Crystal & Space group & Case & Functional & Result & experimental value \\
\hline
Li1 O3 Sb1 & R$\bar{3}$, #148 & - & the study of doping limits (r2SCAN, against HSE06's band edges) & n-type doping limit (E$_{CBM}$ − E$_F$) -0.02 eV & - \\
Cr2TiSe4 & C2/m & - & DFT-r2SCAN & net magnetic moment μ 1.14 μ_B/atom & - \\
Au2 La1 Si1 Zn1 & I4mm, #107 & - & DFT-r2SCAN & G-modulus 39.1 GPa; Young's modulus E 104 GPa & - \\
CoBrCl & Pna21 & - & r2SCAN+U & formation energy from the elements -0.85 eV atom⁻¹ & - \\
Be3 Cu1 Na2 P3 & R3m, #160 & - & r2SCAN+rVV10 & calculated smallest direct band-gap energy E$_g$,dir 1.85 eV & - \\
Cs2NaAlAs2 & Ibam & - & DFT-PBE & mean atomic volume 32.5 A^3/atom & - \\
FeB-type MnB & - & transition: Curie & PBE linear response, Monte Carlo & Curie temperature from linear response 809 K & Curie temperature 578 K \\
K1 Ni1 O2 & C2/m, #12 & - & PBEsol+DMFT at 600 K, paramagnetic & largest single-axis instantaneous local moment from dynamical mean-field theory 1.35 Bohr magnetons; maximum single-axis long-lived local moment of the paramagnetic phase from DMFT 1.1 Bohr magnetons; DMFT band gap in the paramagnetic phase 1.5 eV & - \\